Calculated properties

We ran DFT-r2SCAN on an N vacancy with added F near the interface of Si3N4 on Si(001) (0.3 Å into the amorphous Si3N4 from interface 1) (remark: one site in one model; the carrier is trapped on other atoms nearby; the defect moves or rebonds away from this site; includes a wider rearrangement of the stack; not checked against measurements) and found that its binding energy (positive if bound) relative to a free F atom (Fermi level at the VBM of Si) is 7.34 eV.

When a surface Ga atom (bonded to 3 N, and to S of the adsorbate; 1.8 Å below the adsorbate-free surface's top heavy atom) beside the adsorbed product of the step NH2* + H2S → SH* + NH3 on GaN(10-10), with one NH2 on each top Ga and one H on each top N (coverage 1.01 per nm²) is calculated with r²SCAN on r²SCAN+rVV10 geometries (remark: the product may have lower forms), the Bader charge of Ga (ground state) is 1.53 e and the Bader charge of Ga (with the core hole, counting its charge) is 1.81 e.